DFT results

r²SCAN run on orthorhombic Rh2GeAs in #26 finished: shear modulus = 84.8 GPa, tensile modulus = 220 GPa, Poisson's ratio = 0.29, theoretical density = 9.57 g/cm3, incompressibility K = 177 GPa, universal anisotropy index A^U = 0.16
r2SCAN+rVV10 shifted to the HSE06 gap run on Ga2Te2Se in Cc finished: calculated optical absorption onset relative to E_g = 0.15 eV, direct absorption onset at α = 10 μm⁻¹ = 2.05 eV, direct absorption coefficient at 589 nm = 11 per μm, theoretical maximum power conversion efficiency of a 0.5 μm thick solar cell from direct absorption = 28.5 %
r2SCAN+U run on Li3Fe(CO3)(PO4) in P21/m finished: 3d orbital population per Fe atom (occupied states) = 6.2, mean energy of the filled iron 3d states measured from the valence band edge = -3.19 eV, 2p orbital population per C atom (occupied states) = 1.4, mean energy of the filled carbon 2p states measured from the valence band edge = -7.37 eV, 3p orbital population per P atom (occupied states) = 1.1, mean energy of the filled phosphorus 3p states measured from the valence band edge = -6.94 eV
r2SCAN+U run on monoclinic Tl2Mn3F8 in #12 finished: mean atomic volume = 18 A^3/atom